Calculations on the HCoO2 (11-20) surface in R-3m (d_slab = 11.4 Å) with r²SCAN+rVV10 yield a net magnetization of 0.25 μB per atom.
With DFT-PBEsol, we obtain for TbRh2B2C in I4/mmm a net magnetization of 1.01 μB per atom.
Calculations on MgNiN in P4/mmm with PBEsol+SOC (remark: doubtful) yield a net magnetization of 0.11 μB per atom.
Calculations on a (11-20) film of CoCuSn4 (about 9 Å thick ({110} on the underlying cubic axes), with Ag for the outermost Sn) with DFT-PBEsol yield a net magnetization of 0.10 μB per atom.
Calculations on RbMgCrBr6 in P312 with r²SCAN+rVV10 yield a net magnetization of 0.33 μB per atom.
Calculations on a (10-10) film of CoNiGe (about 11 Å thick (on the ordered crystal's own axes), with Ru for the outermost Co) with DFT-PBEsol yield a net magnetization of 0.11 μB per atom.
Calculations on FeIr2Ni in I-4m2 with DFT (LDA) yield a net magnetization of 0.59 μB per atom.
Calculations on the IrCoPtAl (110) surface in P4mm (d_slab = 5.9 Å) with DFT (LDA) yield a net magnetization of 0.57 μB per atom.
With DFT-r2SCAN, we obtain for the Mn2Co4Ga2C (101) surface in I4/mmm (d_slab = 16.8 Å) a net magnetization of 1.22 μB per atom.
With MVS, we obtain for a slab cut parallel to the (110) plane of MgLaYAl (ca. 8 Å thick, outermost lanthanum exchanged for cerium) a net magnetization of 0.37 μB per atom.
Calculations on the Rh5Co (10-10) surface in P-3m1 (d_slab = 6.9 Å) with DFT-PBEsol yield a net magnetization of 0.36 μB per atom.
With DFT-HSE06, we obtain for MnGaIn in Amm2 a net magnetization of 1.26 μB per atom.
With DFT-r2SCAN, we obtain for the (111) surface of MnIr3 in Pm-3m (4.4 Å film) a net magnetization of 0.87 μB per atom.
Calculations on the VPdAu (110) surface in I4mm (d_slab = 13.6 Å) with r²SCAN+D3(BJ) yield a net magnetization of 0.76 μB per atom.
With PBEsol+SOC, we obtain for the thulium monosulfide (001) surface in Fm-3m (d_slab = 5.5 Å) a net magnetization of 0.49 μB per atom.
Calculations on InNiF6 in R-3 with DFT-PBEsol yield a net magnetization of 0.12 μB per atom.
Calculations on LiFePb2O6 in C2/c with DFT-r2SCAN (remark: not the ground state) yield a net magnetization of 0.50 μB per atom.
Calculations on the manganese orthogermanate (010) surface in Pbam (d_slab = 13.9 Å) with DFT-r2SCAN (remark: not the ground state) yield a net magnetization of 1.43 μB per atom.
With DFT-r2SCAN, we obtain for the Rh4NiSi2 (10-11) surface in R-3m (d_slab = 10.3 Å) a net magnetization of 0.25 μB per atom.
With DFT-r2SCAN, we obtain for the Mn2CoAl2B2 (100) surface in Cmmm (d_slab = 7.1 Å) a net magnetization of 0.85 μB per atom.
Calculations on cobalt(II) oxide in P6_3mc with DFT-HSE06 (remark: not the ground state) yield a net magnetization of 1.50 μB per atom.
With DFT-r2SCAN, we obtain for the UVC2 (100) surface in Pnma (d_slab = 5.5 Å) a net magnetization of 0.61 μB per atom.
With PBEsol+SOC, we obtain for the cobalt monoboride (110) surface in Pnma (d_slab = 3.9 Å) a net magnetization of 0.16 μB per atom.
Calculations on the BaMnWO6 (11-20) surface in P312 (d_slab = 7.6 Å) with DFT-r2SCAN yield a net magnetization of 0.33 μB per atom.